Simulation summary

At the DFT (PBEsol) level, tetracobalt nitride (Pm-3m, cubic) (+1.6% uniaxial strain along [111]) shows a calculated bandgap energy of 0.0 eV.

At the PBE0@PBE level, ZnSnO2 (P4mm, tetragonal) shows a calculated smallest direct gap of 3.154 eV.

At the PBE+D3(BJ) level, NbW3S2Se6 (Cm) (-0.8% biaxial strain in the (001) plane) shows an average volume per atom of 19 Å^3/atom.

At the DFT (PBE) level, Ba2ZrSnO6 (P4/mmm, tetragonal) shows a polycrystalline shear modulus in the Voigt-Reuss-Hill approximation of 89.83 GPa, a Young's modulus (Voigt–Reuss–Hill average) of 222.8 GPa, a single-crystal elastic constant C11 of 268.5 GPa, a single-crystal elastic constant C12 of 77.69 GPa and a single-crystal elastic constant C13 of 79.57 GPa.

At the PET-OMAD-S+D3(BJ) (machine-learned potential) level, ZrPtS4 (P2/m, monoclinic) (on the lattice of TiPtS4) shows a lowest optical phonon frequency at Γ (imaginary shown as negative) of -93.67 cm⁻¹.

According to DFT (PBEsol), La2SbBi (R-3m) has an E_f of -1.2 eV per atom.

According to DFT (PBE), SrZrCo4As4 (C2/m, monoclinic) (no spin) (remark: doubtful: it includes the strain energy of another functional's geometry) has an energy relative to the ferromagnetically initialized state of 66.91 meV per Co atom.

According to DFT (PBEsol), trimolybdenum phosphide (I-42m, tetragonal) (-0.75% uniaxial strain along [001]) has a length of lattice vector a of 9.760 Å, a unit cell dimension c of 4.764 Å, a crystal density of 9.332 g/cm3, an average nearest-neighbor distance of 2.451 Å, a minimum distance from P to its nearest neighbors of 2.425 Å and a longest P–neighbour distance in the first coordination sphere of 2.492 Å. As measured, unstrained Mo3P (α-V3S type, I-42m) has a = 9.794, c = 4.827 Å and a density of 9.07 g/cm³ (298 K).

According to DFT (PBEsol), Sc2InGaAl2N6 (C2) has a length of lattice vector a of 5.346 Å, a b-axis length of 9.169 Å, a unit cell dimension c of 5.343 Å, a crystal density of 5.567 g/cm3, an average nearest-neighbor distance of 2.089 Å and a cell angle beta (conventional cell) of 110.0 °.

According to DFT (r2SCAN), HfZr2TiN4 (Cm, monoclinic) (remark: doubtful: it includes the strain energy of another functional's geometry) has a total energy with respect to the Pmm2 configuration with 62% unlike-atom pairs of -6.506 meV per atom.

According to PET-OMat-S (machine-learned potential), ZnSiN2 (R3m) has an average volume per atom of 11 Å^3/atom.

At the DFT (r2SCAN) level, In3Ga3PAs5 (Pmm2, orthorhombic) shows a longest Ga–neighbour distance in the first coordination sphere of 2.492 Å.

According to optB86b-vdW, TaVSe5 (I4mm) (on the lattice of TaNbSe5) has a density of states within about 0.2 eV of the Fermi energy of 0.606 states/eV per atom, a spin polarization near the Fermi level of 38.49 % and a largest local magnetic moment (spin contribution) of 0.951 Bohr magnetons.

At the DFT (PBEsol) level, MnFeGe (P63/mmc, hexagonal) (+0.5% biaxial strain in the (0001) plane) shows a density of states within about 0.2 eV of the Fermi energy of 0.815 states/eV per atom, a spin polarization near the Fermi level of -0.42 %, a largest local magnetic moment (spin contribution) of 2.235 Bohr magnetons, an energy relative to the unstrained structure of 0.959 meV per atom and an average in-plane stress (σxx + σyy)/2 (tensile > 0) of 2.533 GPa.

According to DFT (PBEsol), ZrTi3O8 (P2/m, monoclinic) (-3% biaxial strain in the (010) plane) has an average volume per atom of 11 Å^3/atom.

According to WC, In3AlP4 (P-43m, cubic) (-1.2% biaxial strain in the (001) plane) has a conduction-band effective mass of 0.11 m_e.